compound; space group; system; functional; remark; energy of substitution [eV]
triclinic BiTaO₄; -; zinc-for-bismuth substitution (site 2 of 2), 1/4 substitution; WC; doubtful: it includes the strain energy of another functional's geometry; 2.0
Ba3PAs; Cmmm; Se substituting for As (4-fold site), 1 in 6; SOGGA; doubtful: it includes the strain energy of another functional's geometry; -1.4
M'-type YTaO₄; -; tin-for-tantalum substitution, 1/4 substitution; DFT-r2SCAN; -; 7.3
Al₂SiO₅; #58; germanium-for-silicon substitution, 1/4 substitution; AM05; doubtful: it includes the strain energy of another functional's geometry; 3.8
NbIr; P4/mmm; Mn substituting for Nb, 1 in 16; DFT-PBEsol; -; 0.4
Mo₄S₂SeTe₅; #156; arsenic-for-sulfur substitution (site 2 of 2), 1/6 substitution; PET-MAD-S 1.6 (machine-learned potential); doubtful: it includes the strain energy of another functional's geometry; 1.1
Ag₂FeSnS₄; #42; bismuth-for-tin substitution, 1/4 substitution; MS1; doubtful: it includes the strain energy of another functional's geometry; 1.1
IrGe4; P3121; Na substituting for Ge (site 2 of 3), 1 in 24; r²SCAN+D3(BJ); -; 1.1
Na₆CdGe₂; #12; antimony-for-cadmium substitution, 1/4 substitution; DFT-r2SCAN; -; 0.1
HfTaS₂Se₂; #156; phosphorus-for-sulfur substitution (next to 3 Hf), 1/8 substitution; PET-OMat-S (machine-learned potential); doubtful: it includes the strain energy of another functional's geometry; 2.1
NbMo₂SiC₄; #156; germanium-for-carbon substitution (next to 3 Nb and 1 Si), 1/16 substitution; DFT-r2SCAN; -; 2.3
ScCo; #221; tungsten-for-scandium substitution, 1/16 substitution; AM05; doubtful: it includes the strain energy of another functional's geometry; 0.9